DFT results

With r2SCAN meta-GGA, we obtain for tetragonal Mo2NiB2 a heat of formation of -0.44 eV atom⁻¹. Calculations on monoclinic Y4CoSi2 [C2/m, monoclinic] with r2SCAN meta-GGA yield a heat of formation of -0.53 eV atom⁻¹. With r²SCAN+U+rVV10, we obtain for monoclinic MoBr2 [P21/c, monoclinic] a heat of formation of -0.59 eV atom⁻¹. Experimentally, MoBr2 (Cmce) has a formation enthalpy of -0.902 eV/atom (298 K). With r2SCAN meta-GGA, we obtain for tetragonal PdSc2O4 [P4/ncc, tetragonal] a heat of formation of -2.82 eV atom⁻¹. Calculations on hexagonal Sr3ZrSe5 [P-6m2, hexagonal] with r2SCAN meta-GGA yield a heat of formation of -1.88 eV atom⁻¹. Calculations on rhombohedral Y2HfFe6Ru3B6 [R-3m, rhombohedral] with r2SCAN meta-GGA yield a heat of formation of -0.35 eV atom⁻¹. With r²SCAN+rVV10, we obtain for triclinic Ag5SbPON [P1, triclinic] a heat of formation of -0.40 eV atom⁻¹. Calculations on hexagonal CoPd7Si4 [P-62m, hexagonal] with r2SCAN meta-GGA yield a heat of formation of -0.58 eV atom⁻¹. With HSEsol, we obtain for LiCu3SiTe4 [P2221] a heat of formation of -0.23 eV atom⁻¹. Calculations on ScIn3S6 [P-31m] with r²SCAN+rVV10 yield a heat of formation of -1.06 eV atom⁻¹. With rev-vdW-DF2, we obtain for HgTe [Pnma] a heat of formation of -0.01 eV atom⁻¹. As measured, HgTe (F-43m) has a formation enthalpy of -33.9 kJ/mol (298 K). With r2SCAN meta-GGA, we obtain for ScGeNbO6 [P-1] a heat of formation of -2.79 eV atom⁻¹. With r²SCAN+rVV10, we obtain for BiVSiO6 [P21/c] a heat of formation of -2.35 eV atom⁻¹. With r²SCAN+rVV10, we obtain for monoclinic Ta3Al3Bi4 [Cm, monoclinic] a heat of formation of -0.11 eV atom⁻¹. With r2SCAN meta-GGA, we obtain for triclinic SrW2O7 [P1, triclinic] a heat of formation of -2.63 eV atom⁻¹. Calculations on monoclinic Bi2ZnTiO6 [C2/m, monoclinic] with r²SCAN+D4 yield a heat of formation of -1.77 eV atom⁻¹.